Q: What does WC give for MgPtZn (space group Pm)?
A: The density of states within about 0.2 eV of the Fermi level is 0.301 states/eV per atom.

Q: What does r²SCAN+D3(BJ)-ATM give for K2LaYTe4 (space group P2/m) (remark: doubtful)?
A: The electron effective mass is 0.52 electron masses.

Task: estimate the PET-OMat-S (machine-learned potential) result for TiAg2 (space group P4/nmm).
Answer: formation energy -0.05 eV per atom

Q: What does r²SCAN+SOC give for Pd2AgAu (space group P2/m)?
A: The calculated band gap is 0.00 eV.

Q: What does MACE-MPA-0 (machine-learned potential) give for MgBeZn2Te4 (space group R3m) (-0.8% (10-10) biaxial strain) (remark: without LO-TO splitting)?
A: The highest zone-center phonon is 480 cm⁻¹.

Q: What does r²SCAN give for NbTiRuC (space group P-6m2)?
A: The density of states within about 0.2 eV of the Fermi level is 0.564 states/eV per atom.

Task: estimate the WC result for LiIrSe2 (space group R-3m) (-1.5% (11-20) biaxial strain).
Answer: volume 17.9 Å³ per atom

Task: estimate the GW (G0W0@r²SCAN) result for MgGa2SiN4 (space group I-42m) (3 GPa).
Answer: calculated smallest direct gap 4.925 eV

Task: estimate the PET-OMat-S (machine-learned potential) result for BeZnS2 (space group P-4m2) (-3% (001) biaxial strain).
Answer: energy relative to the unstrained cell 12.16 meV/atom and mean in-plane stress, positive in tension -3.889 GPa

Task: estimate the HSE06 result for PbZn4SeTe4 (space group R3m).
Answer: calculated band gap 1.05 eV

Q: What does r²SCAN give for Zn4SeSPo2 (space group I-4)?
A: The volume is 25.9 Å³ per atom.

Q: What does GGA-PBEsol give for Rb2CdF2Cl2 (space group I4/mmm) (at 3 GPa)?
A: The volume is 21.5 Å³ per atom.

Q: What does r²SCAN give for CaTl2Br4 (space group C2/m)?
A: The electron effective mass is 0.54 electron masses.

Q: What does GGA-PBEsol give for SbInTe2 (space group R-3m)?
A: The bulk modulus is 41 GPa.

Task: estimate the r²SCAN result for ScAuIn (space group F-43m) (remark: without LO-TO splitting).
Answer: highest zone-center phonon 195 cm⁻¹

Task: estimate the SevenNet-0 (machine-learned potential) result for Nb2CrMo3 (space group R-3m).
Answer: shear modulus (Hill average) 28.81 GPa, Young's modulus (Hill average) 81.92 GPa, highest zone-centre vibration of the computed cell 267.8 cm⁻¹, energy of mixing from NbCr2 and NbMo2 in the Fd-3m structure 8.972 meV/atom, Poisson's ratio (Hill average) 0.422 and longitudinal speed of sound in a polycrystal 4.894 km/s